{"compound": "hexagonal GaN", "system": "P_N-S_N, charge +1, C1 symmetry, local vibrational mode: the 3rd highest of 3, mainly a stretch of Ga-P, in a phonon gap", "method": "r2SCAN", "share of the mode's kinetic energy (on the defect's P)": 0.70, "share of the mode's kinetic energy (on a Ga 2.20 Å from the defect's P)": 0.15, "share of the mode's kinetic energy (on a Ga 2.18 Å from the defect's P)": 0.06, "share of the mode's kinetic energy (on a nearby S)": 0.05, "angle of the motion from the c axis (for the defect's P) [degrees]": 78}
{"compound": "o-HfO₂", "space_group": "Pca2₁, #29", "system": "N_O, charge +3, at a 3-fold site of O, C1 symmetry, local vibrational mode: the 2nd highest of 2, an asymmetric O-N-Hf stretch", "method": "r2SCAN", "remark": "may lie within the host's longitudinal optical band", "share of the mode's kinetic energy (on the defect's N)": 0.63, "share of the mode's kinetic energy (on an O 1.46 Å from the defect's N)": 0.27}
{"compound": "4H-SiC", "system": "N_C-O_C, 4H polytype, charge -1, C1 symmetry, local vibrational mode: the highest of 2, an asymmetric Si-O-Si stretch", "method": "r2SCAN", "share of the mode's kinetic energy (on the defect's O)": 0.59, "share of the mode's kinetic energy (on a nearby C)": 0.21, "share of the mode's kinetic energy (on a Si 1.65 Å from the defect's O)": 0.10, "share of the mode's kinetic energy (on a Si 1.66 Å from the defect's O)": 0.04, "angle of the motion from the c axis (for the defect's O) [degrees]": 55}
{"compound": "cubic In₂O₃", "system": "Mo_In-Oᵢ, charge 0, C1 symmetry, local vibrational mode: the 5th highest of 6, mostly of atoms other than the defect's O, in a phonon gap", "method": "r2SCAN", "share of the mode's kinetic energy (on an O 2.65 Å from the defect's O)": 0.14, "share of the mode's kinetic energy (on a Mo 1.82 Å from the defect's O)": 0.06, "share of the mode's kinetic energy (on an O 2.31 Å from the defect's O)": 0.04}
{"compound": "cubic InP", "space_group": "F4̄3m, #216", "system": "Be_In-P_In, charge +1, Cs symmetry, local vibrational mode: the 9th highest of 14 found about its light atoms, mostly of atoms other than the defect's Be and P, in a phonon gap", "method": "r2SCAN", "remark": "further local modes may be missing; the cell may be too small", "share of the mode's kinetic energy (on a P 2.22 Å from the defect's Be, the lower in share of 2 such)": 0.06, "share of the mode's kinetic energy (on the defect's Be)": 0.05, "share of the mode's kinetic energy (on the defect's P)": 0.02}
{"compound": "zinc blende ZnTe", "system": "Al_Zn-N_Te, charge 0, C3v symmetry, local vibrational mode: the highest of 4 found about its light atoms, shared by the defect's Al and N", "method": "r2SCAN", "remark": "further local modes may be missing", "share of the mode's kinetic energy (on the defect's N)": 0.75, "share of the mode's kinetic energy (on the defect's Al)": 0.24, "angle of the motion from a ⟨111⟩ direction (for the defect's N) [degrees]": 0}
{"compound": "rhombohedral AlLaO₃", "space_group": "R3̄c, #167", "system": "Si_Al-V_Al, charge -2, C1 symmetry, local vibrational mode: the only one", "method": "r2SCAN", "remark": "may lie within the host's longitudinal optical band", "share of the mode's kinetic energy (on a nearby O, the 5th highest in share of 5 such)": 0.08, "share of the mode's kinetic energy (on an O 1.78 Å from the defect's Si)": 0.06}
{"compound": "zinc-blende GaP", "space_group": "F-43m", "system": "O on P's site next to O on P's site, charge -2, C1 symmetry, local vibrational mode: the 2nd highest of 5, shared by the defect's O and O", "method": "r2SCAN", "remark": "the cell may be too small", "share of the mode's kinetic energy (on the defect's O with the longer distance to its nearest Ga)": 0.77, "share of the mode's kinetic energy (on the defect's O with the shorter distance to its nearest Ga)": 0.16, "share of the mode's kinetic energy (on a Ga 1.96 Å from the defect's O)": 0.03, "angle of the motion from a ⟨111⟩ direction (for the defect's O with the longer distance to its nearest Ga) [degrees]": 7}
{"compound": "periclase (MgO)", "system": "Sc_Mg-Hᵢ, charge 0, C3v symmetry, local vibrational mode: the highest of 2", "method": "r2SCAN", "share of the mode's kinetic energy (on the defect's H)": 0.98, "angle of the motion from a ⟨111⟩ direction (for the defect's H) [degrees]": 0}
{"compound": "CuAu-I ordered GaInAs₂", "system": "Be_Ga-Te_As, In and Ga in alternate (001) planes (the real alloy is mostly random), charge 0, Cs symmetry, local vibrational mode: the highest of 3, mainly a stretch of As-Be", "method": "r2SCAN", "share of the mode's kinetic energy (on the defect's Be)": 0.93, "share of the mode's kinetic energy (on an As 2.28 Å from the defect's Be)": 0.04, "angle of the motion from the c axis (for the defect's Be) [degrees]": 39}
{"compound": "α-quartz GeO₂", "space_group": "P3₁21, #152", "system": "Hf_Ge-P_Ge, charge +1, C1 symmetry, local vibrational mode: the 5th highest of 9, in a phonon gap", "method": "r2SCAN", "share of the mode's kinetic energy (on the defect's P)": 0.27, "share of the mode's kinetic energy (on an O 1.53 Å from the defect's P)": 0.22, "share of the mode's kinetic energy (on an O 1.52 Å from the defect's P)": 0.17, "share of the mode's kinetic energy (on an O 1.55 Å from the defect's P, the higher in share of 2 such)": 0.14, "share of the mode's kinetic energy (on an O 1.55 Å from the defect's P, the lower in share of 2 such)": 0.09, "share of the mode's kinetic energy (on a nearby Ge)": 0.02}
{"compound": "molybdenite (MoS₂)", "space_group": "P6₃/mmc, #194", "system": "O_S-Se_S, 2H polytype, at the measured lattice, charge 0, C1 symmetry, local vibrational mode: the highest of 4", "method": "r2SCAN", "share of the mode's kinetic energy (on the defect's O)": 0.84, "share of the mode's kinetic energy (on a Mo 2.06 Å from the defect's O, the higher in share of 2 such)": 0.03, "share of the mode's kinetic energy (on a Mo 2.06 Å from the defect's O, the lower in share of 2 such)": 0.03, "share of the mode's kinetic energy (on a Mo 2.07 Å from the defect's O)": 0.03, "angle of the motion from the c axis (for the defect's O) [degrees]": 2}
{"compound": "zinc blende BAs", "system": "C_As-C_As, charge 0, Cs symmetry, local vibrational mode: the 8th highest of 12 found about its light atoms, in a phonon gap", "method": "r2SCAN", "remark": "the structure may be metastable in r2SCAN; further local modes may be missing", "share of the mode's kinetic energy (on a B 1.81 Å from the defect's C)": 0.02, "angle of the motion from a ⟨100⟩ direction (for the defect's C with the shorter distance to its nearest B) [degrees]": 2}
{"compound": "monoclinic Ga₂O₃", "system": "Li_Ga-N_O, charge +2, at a 3-fold site of O and a 4-fold site of Ga, C1 symmetry, local vibrational mode: the 2nd highest of 3, an asymmetric O-N-O stretch", "method": "r2SCAN", "share of the mode's kinetic energy (on the defect's N)": 0.63, "share of the mode's kinetic energy (on an O 1.35 Å from the defect's N)": 0.18, "share of the mode's kinetic energy (on an O 1.34 Å from the defect's N)": 0.12}
{"compound": "wurtzite ZnO", "space_group": "P63mc", "system": "N on O's site next to Si on Zn's site, charge +1, Cs symmetry, local vibrational mode: the 8th highest of 10, in a phonon gap", "method": "r2SCAN", "share of the mode's kinetic energy (on an O 1.69 Å from the defect's Si, the highest in share of 3 such)": 0.45, "share of the mode's kinetic energy (on an O 1.69 Å from the defect's Si, the 2nd highest in share of 3 such)": 0.18, "share of the mode's kinetic energy (on an O 1.69 Å from the defect's Si, the 3rd highest in share of 3 such)": 0.09, "share of the mode's kinetic energy (on the defect's N)": 0.06, "share of the mode's kinetic energy (on the defect's Si)": 0.05, "share of the mode's kinetic energy (on a Zn 1.99 Å from the defect's N)": 0.02}
{"compound": "cubic Y₂O₃", "space_group": "Ia3̄, #206", "system": "N_O-Si_Y, charge +4, C1 symmetry, local vibrational mode: the 4th highest of 6", "method": "r2SCAN", "share of the mode's kinetic energy (on an O 1.65 Å from the defect's Si)": 0.43, "share of the mode's kinetic energy (on an O 1.63 Å from the defect's Si)": 0.19, "share of the mode's kinetic energy (on the defect's Si)": 0.14, "share of the mode's kinetic energy (on an O 1.62 Å from the defect's Si)": 0.14, "share of the mode's kinetic energy (on the defect's N)": 0.06}
{"compound": "hexagonal La2O3", "space_group": "P-3m1", "system": "Y on La's site next to interstitial H, charge -1, Cs symmetry, local vibrational mode: the 2nd highest of 4", "method": "r2SCAN", "share of the mode's kinetic energy (on the defect's H)": 0.94, "angle of the motion from the c axis (for the defect's H) [degrees]": 88}
{"compound": "alpha-Al₂O₃", "space_group": "R3̄c, #167", "system": "Oᵢ-Oᵢ, charge +2, C1 symmetry, local vibrational mode: the 2nd highest of 2, mainly a stretch of O-O", "method": "r2SCAN", "share of the mode's kinetic energy (on the defect's O with the longer distance to its nearest O)": 0.50, "share of the mode's kinetic energy (on an O 1.38 Å from the defect's O)": 0.47, "angle of the motion from the c axis (for the defect's O with the longer distance to its nearest O) [degrees]": 86}
{"compound": "zinc blende GaAs", "system": "Zn_Ga-Liᵢ, charge 0, C2v symmetry, local vibrational mode: the highest of 3", "method": "r2SCAN", "share of the mode's kinetic energy (on the defect's Li)": 0.88, "share of the mode's kinetic energy (on an As 2.47 Å from the defect's Li, the higher in share of 2 such)": 0.04, "share of the mode's kinetic energy (on an As 2.47 Å from the defect's Li, the lower in share of 2 such)": 0.04, "angle of the motion from a ⟨110⟩ direction (for the defect's Li) [degrees]": 0}
{"compound": "zinc blende AlAs", "space_group": "F4̄3m, #216", "system": "C_As-V_As, charge +2, Cs symmetry, local vibrational mode: the 2nd highest of 8", "method": "r2SCAN", "remark": "the structure may be metastable in r2SCAN", "share of the mode's kinetic energy (on the defect's C)": 0.83, "share of the mode's kinetic energy (on an Al 2.03 Å from the defect's C, the higher in share of 2 such)": 0.08, "share of the mode's kinetic energy (on an Al 2.03 Å from the defect's C, the lower in share of 2 such)": 0.08, "angle of the motion from a ⟨110⟩ direction (for the defect's C) [degrees]": 0}
{"compound": "monoclinic ZrO2", "space_group": "P21/c", "system": "Si on Zr's site next to a vacancy of Zr, charge -4, C1 symmetry, local vibrational mode: the highest of 3, mainly a stretch of O-Si", "method": "r2SCAN", "share of the mode's kinetic energy (on an O 1.58 Å from the defect's Si, the higher in share of 2 such)": 0.49, "share of the mode's kinetic energy (on the defect's Si)": 0.37, "share of the mode's kinetic energy (on an O 1.58 Å from the defect's Si, the lower in share of 2 such)": 0.11}
{"compound": "sphalerite (ZnS)", "system": "Al_Zn-Na_Zn, charge 0, Cs symmetry, local vibrational mode: the 5th highest of 5 found about its light atoms, mostly of atoms other than the defect's Al, in a phonon gap", "method": "r2SCAN", "remark": "the defect has a further local mode, which wasn't calculated", "share of the mode's kinetic energy (on a nearby Na)": 0.03}
{"compound": "C", "space_group": "Fd-3m", "system": "Mg on C's site next to interstitial C, charge -2, C1 but nearly Cs symmetry, local vibrational mode: the highest of 2 found about its light atoms, mostly of atoms other than the defect's C", "method": "r2SCAN", "remark": "the defect has a further local mode, which wasn't calculated", "share of the mode's kinetic energy (on a nearby C, the higher in share of 2 such)": 0.55, "share of the mode's kinetic energy (on a C 1.51 Å from the defect's C)": 0.15, "share of the mode's kinetic energy (on a C 1.61 Å from the defect's C)": 0.14, "share of the mode's kinetic energy (on a nearby C, the lower in share of 2 such)": 0.13}
{"compound": "α-SnO", "system": "F_O-Hᵢ, charge +2, C1 symmetry, local vibrational mode: the 3rd highest of 3, a bend or wag of H across its bond to O", "method": "r2SCAN", "share of the mode's kinetic energy (on the defect's H)": 0.95, "share of the mode's kinetic energy (on an O 0.98 Å from the defect's H)": 0.04, "angle of the motion from the c axis (for the defect's H) [degrees]": 49}